DFT results

PtBaSb (I41md) by r²SCAN+rVV10 -> distance between the nearest platinum and antimony atoms 2.65 Å, distance between the nearest barium and platinum atoms 3.49 Å
Al2CoSc8 (Immm) by r²SCAN -> distance between the nearest scandium and cobalt atoms 2.49 Å, distance between the nearest scandium and aluminum atoms 3.04 Å, smallest scandium–scandium separation d_min 3.05 Å
ordered Hf0.5Zr0.5B2 (Immm) by r²SCAN -> smallest boron–boron separation d_min 1.82 Å, distance between the nearest hafnium and boron atoms 2.53 Å, distance between the nearest zirconium and boron atoms 2.53 Å
Bi3In2Sr3 (Cmcm) by r²SCAN+rVV10 -> distance between the nearest indium and bismuth atoms 3.09 Å, distance between the nearest strontium and bismuth atoms 3.40 Å, distance between the nearest strontium and indium atoms 3.43 Å
Sc2NiRh (P4/mmm) by r²SCAN -> distance between the nearest scandium and nickel atoms 2.76 Å, distance between the nearest scandium and rhodium atoms 2.76 Å
V3SnCrTe8 (R3m) by r²SCAN+rVV10 -> distance between the nearest vanadium and tellurium atoms 2.67 Å, distance between the nearest chromium and tellurium atoms 2.71 Å, distance between the nearest tin and tellurium atoms 2.77 Å
CuRh3La6 (P21/m) by r²SCAN -> distance between the nearest lanthanum and rhodium atoms 2.80 Å, distance between the nearest lanthanum and copper atoms 3.11 Å
CrS2 (P-3m1) by r²SCAN+rVV10 -> distance between the nearest chromium and sulfur atoms 2.35 Å
C30H26N8NiO4S6 (P-1) by r²SCAN+rVV10 -> distance between the nearest nickel and sulfur atoms 2.17 Å
SnLa6Sb (P4/mmm) by r²SCAN -> smallest lanthanum–lanthanum separation d_min 3.55 Å, distance between the nearest lanthanum and antimony atoms 3.55 Å, distance between the nearest lanthanum and tin atoms 3.56 Å
Yb6Cl13 (C2/c) by r²SCAN -> distance between the nearest ytterbium and chlorine atoms 2.70 Å
NiVTe4 (C2/m) by r²SCAN+rVV10 -> distance between the nearest nickel and tellurium atoms 2.57 Å, distance between the nearest vanadium and tellurium atoms 2.69 Å
C15H17N3O2 (P-1) by r²SCAN+rVV10 -> distance between the nearest carbon and hydrogen atoms 1.08 Å, distance between the nearest carbon and oxygen atoms 1.22 Å, smallest carbon–carbon separation d_min 1.33 Å, distance between the nearest carbon and nitrogen atoms 1.36 Å
ZrSc2Si2 (P4/mbm) by r²SCAN -> smallest silicon–silicon separation d_min 2.48 Å, distance between the nearest scandium and silicon atoms 2.78 Å, distance between the nearest zirconium and silicon atoms 2.82 Å
Sr5ZrTi4O15 (Cmmm) by r²SCAN -> distance between the nearest titanium and oxygen atoms 1.93 Å, distance between the nearest zirconium and oxygen atoms 1.99 Å, distance between the nearest strontium and oxygen atoms 2.69 Å
Ca2HfZrAs4 (P2/m) by r²SCAN -> distance between the nearest hafnium and arsenic atoms 2.74 Å, distance between the nearest zirconium and arsenic atoms 2.75 Å, distance between the nearest calcium and arsenic atoms 2.94 Å
CaGa2Se4O12 (P-1) by r²SCAN -> distance between the nearest selenium and oxygen atoms 1.69 Å, distance between the nearest gallium and oxygen atoms 1.92 Å, distance between the nearest calcium and oxygen atoms 2.44 Å
Ga5La10Cl4 (I4/mcm) by r²SCAN+rVV10 -> smallest gallium–gallium separation d_min 2.73 Å, distance between the nearest lanthanum and chlorine atoms 3.00 Å, distance between the nearest lanthanum and gallium atoms 3.09 Å
Ba8Sb5Cl (I-4) by r²SCAN+rVV10 -> distance between the nearest barium and antimony atoms 3.41 Å, distance between the nearest barium and chlorine atoms 3.47 Å
In2Zn2Ag5 (P-1) by r²SCAN -> distance between the nearest silver and zinc atoms 2.70 Å, distance between the nearest silver and indium atoms 2.88 Å
MnLuSi (Pnma) by r²SCAN -> distance between the nearest manganese and silicon atoms 2.53 Å, distance between the nearest lutetium and silicon atoms 2.89 Å
Ru2NiScC (P4/mmm) by r²SCAN -> distance between the nearest nickel and carbon atoms 1.90 Å, distance between the nearest ruthenium and carbon atoms 2.04 Å, distance between the nearest scandium and ruthenium atoms 2.79 Å
Rh2AlBa5O11 (Pnma) by r²SCAN -> distance between the nearest aluminum and oxygen atoms 1.73 Å, distance between the nearest rhodium and oxygen atoms 1.91 Å, distance between the nearest barium and oxygen atoms 2.51 Å
IrH2F6 (P21/c) by r²SCAN+rVV10 -> distance between the nearest hydrogen and fluorine atoms 1.06 Å, distance between the nearest iridium and fluorine atoms 1.89 Å